formula, space group, theory, formation energy [eV atom⁻¹], experiment
VGa12Al6, R-3, r2SCAN, 0.0, -
Ba2Ca2Ni3C5, C2/m, r2SCAN, -0.2, -
BeCN2, I-42d, r2SCAN, -0.5, -
MnRh6In5, Cmmm, r2SCAN, -0.5, -
CrFe3Pt12, P4/mmm, r2SCAN, -0.3, -
Cs5Au3F, I4/mcm, r2SCAN, -0.9, -
Co3(P2O7)2, P21/c, r²SCAN+U, -2.0, -
Tb5Tl3, I4/mcm, r2SCAN, -0.4, -
CoMnAlO4, P4122, r²SCAN+U, -2.3, -
Dy2Fe14Al3, R-3m, r2SCAN, -0.1, -
CaMg4In5, P4/mmm, r2SCAN, -0.2, -
C15H15F2N3O4S, P-1, r²SCAN+rVV10, -0.3, -
KPu(PO4)2, C2/m, r2SCAN, -2.6, -
VMnIrAl, F-43m, r2SCAN, -0.6, -
ScIrZn4, F-43m, r2SCAN, -0.5, -
Y3Ir2PdIn3, P-62m, r2SCAN, -0.8, -
ordered Zr0.5Ti0.5O2, P21212, r2SCAN, -3.5, Zr0.5Ti0.5O2 (Pbcn): formation enthalpy = -3.4964 eV/atom (298 K)
ordered Cs1.5K0.5AgSb, Pm, r²SCAN+rVV10, -0.5, -
ordered PtZn2Ga0.5Al0.5, P-6m2, r2SCAN, -0.5, -
MgAg5, Amm2, r2SCAN, -0.1, -
TaV4Ru5, P4/mmm, r2SCAN, -0.3, -
CsOsC3O3Cl3, P21/c, r2SCAN, -1.2, -
Hf3TiN4, Pm-3m, r2SCAN, -1.9, -
TaNb2Pd8, C2/m, r2SCAN, -0.4, -